{"formula": "monoclinic HfZrFe", "sg": "C2/m", "xc": "DFT-r2SCAN", "states at the Fermi level per eV per atom of its element (Hf 5d)": 0.59, "states at the Fermi level per eV per atom of its element (Zr 4d)": 0.77, "states at the Fermi level per eV per atom of its element (Fe 3d)": 0.54}
{"formula": "HfTiCSe", "sg": "P63mc", "xc": "DFT-r2SCAN", "states at the Fermi level per eV per atom of its element (Hf 5d)": 0.28, "states at the Fermi level per eV per atom of its element (Ti 3d)": 0.59, "states at the Fermi level per eV per atom of its element (C 2p)": 0.027, "states at the Fermi level per eV per atom of its element (Se 4p)": 0.029}
{"formula": "monoclinic Ti2Ta2Mo3", "sg": "C2/m", "xc": "DFT-r2SCAN", "states at the Fermi level per eV per atom of its element (Ti 3d)": 1.33, "states at the Fermi level per eV per atom of its element (Ta 5d)": 0.71, "states at the Fermi level per eV per atom of its element (Mo 4d)": 0.74}
{"formula": "tetragonal PdBe12", "sg": "I4/mmm", "xc": "DFT-r2SCAN", "states at the Fermi level per eV per atom of its element (Pd 4d)": 0.16}
{"formula": "orthorhombic Y3SbS", "sg": "Cmcm", "xc": "r²SCAN+rVV10", "states at the Fermi level per eV per atom of its element (Y 4d)": 0.72, "states at the Fermi level per eV per atom of its element (Sb 5s)": 0.016, "states at the Fermi level per eV per atom of its element (Sb 5p)": 0.056, "states at the Fermi level per eV per atom of its element (S 3p)": 0.044}
{"formula": "Y3Ir2In", "sg": "P4/mmm", "xc": "DFT-r2SCAN", "states at the Fermi level per eV per atom of its element (Y 4d)": 0.29, "states at the Fermi level per eV per atom of its element (Ir 5d)": 0.49, "states at the Fermi level per eV per atom of its element (In 5s)": 0.045, "states at the Fermi level per eV per atom of its element (In 5p)": 0.36}
{"formula": "hexagonal Yb5Si3", "sg": "P63/mcm", "xc": "DFT-r2SCAN", "states at the Fermi level per eV per atom of its element (Yb 5d)": 0.24, "states at the Fermi level per eV per atom of its element (Yb 4f)": 3.86, "states at the Fermi level per eV per atom of its element (Si 3p)": 0.33}
{"formula": "tetragonal Co2Zn2B", "sg": "P4/mbm", "xc": "DFT-r2SCAN", "states at the Fermi level per eV per atom of its element (Co 3d)": 0.21, "states at the Fermi level per eV per atom of its element (Zn 3d)": 0.002, "states at the Fermi level per eV per atom of its element (B 2p)": 0.013}
{"formula": "Y6GeTe3S2", "sg": "C2/m", "xc": "r²SCAN+rVV10", "states at the Fermi level per eV per atom of its element (Y 4d)": 0.62, "states at the Fermi level per eV per atom of its element (Ge 4s)": 0.006, "states at the Fermi level per eV per atom of its element (Ge 4p)": 0.11, "states at the Fermi level per eV per atom of its element (Te 5s)": 0.005, "states at the Fermi level per eV per atom of its element (Te 5p)": 0.086, "states at the Fermi level per eV per atom of its element (S 3p)": 0.045}
{"formula": "tetragonal Au6SnSb", "sg": "I4/mmm", "xc": "DFT-r2SCAN", "states at the Fermi level per eV per atom of its element (Au 5d)": 0.051, "states at the Fermi level per eV per atom of its element (Sn 5s)": 0.066, "states at the Fermi level per eV per atom of its element (Sn 5p)": 0.25, "states at the Fermi level per eV per atom of its element (Sb 5s)": 0.026, "states at the Fermi level per eV per atom of its element (Sb 5p)": 0.31}
{"formula": "monoclinic YCuC", "sg": "C2/m", "xc": "DFT-r2SCAN", "states at the Fermi level per eV per atom of its element (Y 4d)": 0.58, "states at the Fermi level per eV per atom of its element (Cu 3d)": 0.073, "states at the Fermi level per eV per atom of its element (C 2p)": 0.27}
{"formula": "CaRh6Si4", "sg": "P-6m2", "xc": "DFT-r2SCAN", "states at the Fermi level per eV per atom of its element (Ca 3d)": 0.17, "states at the Fermi level per eV per atom of its element (Rh 4d)": 0.39, "states at the Fermi level per eV per atom of its element (Si 3p)": 0.13}
{"formula": "rhombohedral LaNiZn2", "sg": "R3m", "xc": "DFT-r2SCAN", "states at the Fermi level per eV per atom of its element (La 5d)": 1.35, "states at the Fermi level per eV per atom of its element (La 4f)": 0.12, "states at the Fermi level per eV per atom of its element (Ni 3d)": 0.52, "states at the Fermi level per eV per atom of its element (Zn 3d)": 0.012}
{"formula": "SmNi2P2", "sg": "I4/mmm", "xc": "DFT-r2SCAN", "states at the Fermi level per eV per atom of its element (Sm 5d)": 0.31, "states at the Fermi level per eV per atom of its element (Ni 3d)": 0.40, "states at the Fermi level per eV per atom of its element (P 3p)": 0.20}
{"formula": "orthorhombic SrMgGa3", "sg": "Cmcm", "xc": "DFT-r2SCAN", "states at the Fermi level per eV per atom of its element (Sr 4d)": 0.37, "states at the Fermi level per eV per atom of its element (Ga 4s)": 0.018, "states at the Fermi level per eV per atom of its element (Ga 4p)": 0.40}
{"formula": "Ca2MgPd4Ga3", "sg": "P-4m2", "xc": "DFT-r2SCAN", "states at the Fermi level per eV per atom of its element (Ca 3d)": 0.36, "states at the Fermi level per eV per atom of its element (Pd 4d)": 0.19, "states at the Fermi level per eV per atom of its element (Ga 4s)": 0.062, "states at the Fermi level per eV per atom of its element (Ga 4p)": 0.58}